First-principles data

When RbHgScF6 (P312) is calculated with r²SCAN (remark: doubtful: two programs disagree under PBEsol), the unit-cell parameter c is 5.727 Å. When intermetallic HfRh2Cu (#123) is calculated with GGA-PBEsol (remark: without LO-TO splitting), the highest phonon wavenumber at q = 0 (without LO–TO splitting) is 218 1/cm. We ran N12-SX on Rb2ZnCl4 (rubidium zinc chloride) (#139) and found that its theoretical Eg^dir is 5.074 eV. When intermetallic CaLa2Zn (#123) (biaxially strained by +0.8% in the (100) plane) is calculated with GGA-PBEsol (remark: without LO-TO splitting), the highest phonon wavenumber at q = 0 (without LO–TO splitting) is 141 1/cm.